DFT results

| compound | symmetry | method | magnetic moment [μB per atom] |
|---|---|---|---|
| LiAlO2 | P41212 | DFT-r2SCAN | 0.00 |
| GaHgInTe4 | P2_12_12_1 | r2SCAN+rVV10 | 0.00 |
| CdIr2O4 | Fd-3m | DFT-r2SCAN | 0.00 |
| BaThO3 (barium thorate) | R-3c | DFT-r2SCAN | 0.00 |
| Nb2O6Ti | P4_2/mnm | DFT-r2SCAN | 0.00 |
| Cs4F10Na2O2Y2 | Immm | r2SCAN+rVV10 | 0.00 |
| Ga5As3S3 | Pmm2 | r2SCANh | 0.00 |
| Al3AsS3 | P6_3mc | r2SCAN+rVV10 | 0.00 |